Calculated properties

optB88-vdW predicts that MnP-type PdGe has a density of states within about 0.2 eV of the Fermi level of 0.266 states/eV per atom. DFT (PBEsol) gives a (100)-oriented surface of Mn₂Sb (space group #129) (3.9 Å thick) (remark: not the ground state) a density of states within about 0.2 eV of the Fermi level of 0.955 states/eV per atom, a spin polarisation near the Fermi level of -24.69 % and a largest spin moment on one atom of 3.313 μB. r2SCAN+rVV10 gives a (100)-oriented surface of Zr₂Au (space group #139) (6.6 Å thick) a density of states within about 0.2 eV of the Fermi level of 1.029 states/eV per atom. DFT-LDA gives NbSnS2Se2 (space group Cm) a density of states within about 0.2 eV of the Fermi level of 0.395 states/eV per atom. DFT-LDA predicts that a two-dimensional crystal of TiZrNTe₂ (space group #160) (1 layer thick) has a density of states within about 0.2 eV of the Fermi level of 0.405 states/eV per atom. DFT (PBEsol) predicts that a (100)-oriented surface of HfTiCSi (space group #31) (7.6 Å thick) has a density of states within about 0.2 eV of the Fermi level of 0.443 states/eV per atom. DFT (PBEsol) gives a (100)-oriented surface of CeFeCoGe₂ (space group #119) (4.0 Å thick) (remark: doubtful) a density of states within about 0.2 eV of the Fermi level of 0.978 states/eV per atom. PW91 predicts that a (101)-oriented surface of LaFeSi (space group #129) (10.5 Å thick) (remark: doubtful) has a density of states within about 0.2 eV of the Fermi level of 0.935 states/eV per atom. PBEsol+SOC predicts that LaPd2Ge2 (space group I4/mmm) has a density of states within about 0.2 eV of the Fermi level of 0.572 states/eV per atom. DFT (PBEsol) gives a film with its surfaces parallel to the (111) planes of NiSi₂ (about 9 Å thick, with copper in place of the outermost silicon) a density of states within about 0.2 eV of the Fermi level of 0.420 states/eV per atom. DFT (PBE) gives HfTiGa₂As₂ (space group #5) a density of states within about 0.2 eV of the Fermi level of 0.312 states/eV per atom. DFT (PBEsol) gives a (001)-oriented surface of rock-salt ScSb (8.8 Å thick) a density of states within about 0.2 eV of the Fermi level of 0.200 states/eV per atom.